Simulation summary

At the HISS level, the (0001) RuRh surface [P-3m1, No. 164] (slab thickness = 17.1 Å) shows a theoretical band gap of 0.00 eV.

According to PBEsol, HfTaSi2C4 [P3m1, No. 156] has a bulk modulus of 192 GPa.

At the PET-OMat-S (machine-learned potential) level, the (110) TiTaMo2 surface [P4mm, No. 99] (slab thickness = 11.1 Å) shows a surface energy of 2.32 J/m².

At the HSE06 level, a neutral Zn-on-La antisite in La2Pt4Zn3Al [P-4m2] (30-atom cell, from the pure elements) (remark: doubtful: it includes the strain energy of another functional's geometry) shows a formation energy of 2.99 eV.

At the r2SCAN+D3(BJ) level, a nanosheet of PtNb2Se6 [C2/m, No. 12] (1 layer thick) shows a formation energy of -0.71 eV per atom.

According to HSE06, the (11-20) LaAuZnAs2 surface [P3m1, No. 156] (slab thickness = 4.3 Å) has a theoretical smallest direct gap of 1.734 eV.

At the HISS level, the (100) Pt4In surface [I4/m, No. 87] (slab thickness = 12.5 Å) shows a work function of 5.07 eV.

According to HSE06, N at the O position (site 2 of 3) in KLaTi2O6 [Imm2, No. 44] (1 out of 24) has a theoretical widest gap near the Fermi level of 2.315 eV, a theoretical gap between filled and empty levels of 2.315 eV, a net spin moment of the cell of 1 μB and a largest spin moment on one atom of 0.707 μB.

At the PBEsol level, the (010) HfZr2TiN2 surface [Amm2, No. 38] (slab thickness = 7.6 Å) shows a density of states within about 0.2 eV of the Fermi level of 0.902 states/eV per atom.

According to r2SCAN, Ba2Au3Si [Pmm2] has a lattice constant a of 4.549 Å, a lattice constant b of 4.592 Å and a lattice constant c of 8.004 Å.

At the HSE06 level, the (100) surface of SrYAgSe3 [P21/m] (8.0 Å film) shows a theoretical smallest direct gap of 2.203 eV.

According to HISS, the neutral Y vacancy in YSc2S3 [P-3m1, No. 164] (cell size N_atoms = 24) has a density of states within about 0.4 eV of the Fermi level of 0.354 states/eV per atom.

At the r2SCAN level, Mn substituting for Pd in PdSe2 [Pa-3] (1 in 8) shows a density of states within about 0.4 eV of the Fermi level of 0.568 states/eV per atom.

At the HSE06 level, the (11-20) surface of BaSrPBr [R3m] (4.5 Å film) shows a theoretical band gap of 1.88 eV.

At the HSE06 level, the (10-10) YNiSn surface [P-62m, No. 189] (slab thickness = 6.2 Å) shows a work function of 3.25 eV.

According to BEEF-vdW, CrRu2 [C2/m, No. 12] has a density of states within about 0.2 eV of the Fermi level of 1.058 states/eV per atom.